First-principles data

formula	symmetry	functional	result
recoiling cadmium atom in +1.5%-strained InP	-	GGA-PBEsol	Frenkel pair formation energy 3.52 eV; relaxation volume per defect pair -4.41 Å^3
niobium Σ5(310) tilt boundary with carbon and hydrogen impurities	-	GGA-PBE	grain boundary formation energy 0.509 J m-2; grain-boundary segregation energy E_seg -0.714 eV per solute; embrittling potency -0.214 eV per solute; segregation energy E_seg of the most weakly bound solute atom -0.146 eV
AcIMg	P-3m1, No. 164	vdW-DF-cx	volume per atom 39.2 Å3/atom
GdIO	P4/nmm, No. 129	r2SCAN+rVV10	largest site-resolved magnetic moment 6.85 μ_B; J_s 0.00 T; min(E_non-FM) − E_FM -5 meV per magnetic atom